First-principles data

## Si(OH)₃-Si(SiH₃)(GeH₃)₂/H2O etch reaction (SiGe cluster model, Si-Si bond breaking, aqueous), 3 additional explicit water molecules, pure water, associative mechanism
LC-ωPBE-D3(BJ)/SMD//B3LYP-D4 results
remark: this method missed its lab check; the change with temperature is unreliable
log10 of the reaction rate per bond in 1/s from the Eyring equation for pure water at 80 °C: -2.8
log10 of the reaction rate per bond in 1/s from the Eyring equation for pure water at 160 °C: -1.7